Computed values

Q: What does r²SCAN ΔSCF on r²SCAN+rVV10 geometries give for a C atom (in C6H19N2Si, which has no bond to the surface; bonded to 3 H and N; C-N 1.46 Å) of reacted SiMe2(NMe2)2 (turned into C6H19N2Si (with H from the slab, with no bond to the surface)) on Ru(0001) with 1 ML of H in fcc sites (at a coverage of 0.99/nm²) (remark: not checked against measurements; other products may be lower)?
A: The initial-state part of the C 1s shift (relative to C bonded to 3 H and N in gaseous SiMe2(NMe2)2, after adding the adsorbate-free surface's work function) is 2.06 eV.

Task: estimate the r²SCAN ΔSCF on r²SCAN+rVV10 geometries result for a C atom (in C5H8O2; bonded to O and 2 C) of reacted acetylacetone (enol) (inserted into a surface Ge-Si bond) on Si0.5Ge0.5(100) surface with OH bound to the Si atom and H to the Ge atom of each dimer, on alternating sides of the row (at a coverage of 0.82/nm²) (remark: not checked against measurements; one random arrangement of the alloy; other products may be lower).
Answer: initial-state part of the C 1s shift (relative to C bonded to O and 2 C in gaseous Hacac, 1.31, 1.38 and 1.49 Å from its heavy neighbours) -0.52 eV

Task: estimate the r²SCAN ΔSCF on r²SCAN+rVV10 geometries result for a C atom (in C9H17N2Zr; bonded to H, 2 C and Zr; one of 5 alike) of reacted ZrCp(NMe2)3 (split into C9H17N2Zr (on Ir) and C2H6N (on Ir)) on clean Ir(111) surface (at a coverage of 0.98/nm²) (remark: not checked against measurements; other products may be lower).
Answer: initial-state part of the C 1s shift (relative to C bonded to H, 2 C and Zr in gaseous ZrCp(NMe2)3, after adding the adsorbate-free surface's work function) 2.07 eV

Q: What does r²SCAN ΔSCF give for C on Al's site next to C on O's site in α-Al2O3 [R-3c] (charge +3, atom: C with 3 O at 1.38 to 1.52 Å and 1 C at 1.49 Å, part of the defect) (remark: such values missed their lab check)?
A: The C 1s initial-state CLS vs. C_Al (q = +1) is -0.71 eV.

Q: What does r²SCAN ΔSCF on r²SCAN+rVV10 geometries give for a C atom (bonded to 3 H and C; one of 3 alike) of intact adsorbed (2,4-dimethylpentadienyl)(ethylcyclopentadienyl)ruthenium on clean Mo(110) surface (at a coverage of 0.89/nm²) (remark: not checked against measurements; partly dissociated, with a bond stretched by over 18%)?
A: The initial-state part of the C 1s shift (relative to C bonded to 3 H and C in gaseous Ru(EtCp)(dmpd), 1.52 Å from its heavy neighbour, after adding the adsorbate-free surface's work function) is 1.47 eV.

Q: What does r²SCAN ΔSCF on r²SCAN+rVV10 geometries give for a C atom (in CH3In; bonded to 3 H and In) of reacted InMe3 (split into CH3In (on Al and Ru) and 2 × CH3 (on Al and Ru)) on clean RuAl(110) slab (at a coverage of 1.00/nm²) (remark: not checked against measurements; other products may be lower)?
A: The initial-state part of the C 1s shift (relative to C bonded to 3 H and In in gaseous InMe3, after adding the adsorbate-free surface's work function) is 1.26 eV.

Q: What does r²SCAN ΔSCF on r²SCAN+rVV10 geometries give for a C atom (bonded to 3 H and C) of intact adsorbed EtOH on clean, distorted cubic TaN(100) surface (at a coverage of 0.65/nm²) (remark: not checked against measurements; the thin slab distorts; the surface is metastable, as it has a lower form; the slab is probably too thin, so it may be 0.4 eV off)?
A: The initial-state part of the C 1s shift (relative to C bonded to 3 H and C in gaseous EtOH, after adding the adsorbate-free surface's work function) is 1.02 eV.